Calculations on the point defect Sn_Se⁰ (next to 1 Sn and 2 Te) in a sheet of Sn₂TeSe₆ (periodic cell with 27 atoms) with r²SCAN+D3(BJ) (remark: doubtful) yield an electron affinity χ of 4.85 eV.

With HSE, we obtain for AgCd₂GaO₄(100) [I-42m] (10.2 Å slab) an electron affinity χ of 5.95 eV.

With GGA-PBEsol, we obtain for the (010) surface of LiSeAsS [Cm] (10.6 Å film) an electron affinity χ of 4.25 eV.

Calculations on a two-dimensional structure of CaMnCl₆ [C2] (2L) with HSE yield an electron affinity χ of 6.39 eV.

With HSE, we obtain for Cu₂AlBS₄(100) [I-4] (7.6 Å slab) an electron affinity χ of 4.08 eV.

Calculations on a (100) surface slab of Sr₂NiO₃Cl (t ≈ 8 Å, outermost Ni atoms replaced with V) with LDA yield an electron affinity χ of 3.23 eV.

Calculations on Rb₂RhCo₂S₄(110) [Fmmm] (9.8 Å slab) with r²SCAN yield an electron affinity χ of 3.30 eV.

With r²SCAN+rVV10, we obtain for the (100) surface of YInO3 [Pnma] (11.6 Å film) an electron affinity χ of 3.66 eV.

Calculations on HgPbO₃(11-20) [R-3] (11.6 Å slab) with MS1 yield an electron affinity χ of 6.38 eV.

Calculations on NaICl₂(10-10) [P6₃/mmc] (3.8 Å slab) with LDA yield an electron affinity χ of 4.13 eV.

Calculations on CdHg₂STe₂(100) [Imm2] (6.7 Å slab) with GGA-PBEsol yield an electron affinity χ of 4.44 eV.

Calculations on a sheet of UO2F2 [R-3m] (2 layers) with LDA+SOC yield an electron affinity χ of 7.06 eV.

With LDA, we obtain for BeSiSb₂(110) [I-42d] (10.2 Å slab) an electron affinity χ of 4.70 eV.

With r²SCAN+D3(BJ)-ATM, we obtain for MgBeSe₂(010) [Cm] (9.6 Å slab) an electron affinity χ of 3.00 eV.

With r²SCAN+SOC, we obtain for the (10-11) face of lead hafnate (PbHfO₃) [R-3] (13.9 Å slab) an electron affinity χ of 2.83 eV.

With r²SCAN, we obtain for ordered LiBr₀.₅I₀.₅(110) [I-42d] (4.3 Å slab) an electron affinity χ of 1.70 eV.